Computed values

YGe2SbTe5 (P3m1), P3m1 order with 10% unlike pairs by PBEsol -> theoretical energy gap 0.00 eV
Sn2Pt2S7Se (Cm), -3% uniaxial strain along [100] by r2SCAN+D3(BJ) -> theoretical energy gap 1.09 eV
Sc2InAlN4 (I-4m2), -0.8% biaxial strain in the (100) plane by mBJ -> theoretical energy gap 2.24 eV
chalcopyrite CdGeP2 (I-42d), +1.5% uniaxial strain along [100] by HSE06@PBE -> theoretical energy gap 1.50 eV [experiment: CdGeP2 (chalcopyrite, I-42d): band gap = 1.72 eV (300 K, direct, undoped)]
KLiSe (P4/nmm), +0.8% uniaxial strain along [100] by GW (G0W0 from PBE) -> theoretical energy gap 4.24 eV
Sr2Zr2O3Te3 (Pmmm) by WC -> theoretical energy gap 0.00 eV
KCrO2 (C2/m), -1% biaxial strain in the (100) plane by PBEsol -> theoretical energy gap 1.50 eV
Zn2SSe (P3m1), -0.8% biaxial strain in the (0001) plane by HSE06 -> theoretical energy gap 2.64 eV
InGaSe2, sheet by HSE06+D3(BJ) (remark: doubtful: the step to a band edge, which was taken from another method's bands, may not hold here) -> theoretical energy gap 2.26 eV
BeCd2HgTe4 (Pm), -1.5% biaxial strain in the (010) plane by PBE -> theoretical energy gap 0.65 eV
wurtzite AlP (P63mc) by HSE06 -> theoretical energy gap 2.70 eV [experiment: AlP (zincblende, F-43m): band gap = 2.45 eV (298 K, indirect)]
Sb3As (R-3m), +1.5% biaxial strain in the (0001) plane by LDA -> theoretical energy gap 0.00 eV
GeHfO4 (Cmmm), on the lattice of GeTiO4 by GLLB-SC -> theoretical energy gap 4.27 eV
NbWReS6, sheet, +0.5% uniaxial strain in its plane, at right angles to a shortest lattice vector by LDA -> theoretical energy gap 1.26 eV
CoSe (P6_3/mmc), at 8 GPa by PW91 -> theoretical energy gap 0.00 eV
B1 PbS by GW (G0W0 from PBE) -> theoretical energy gap 0.61 eV [experiment: band gap = 0.41 eV (direct)]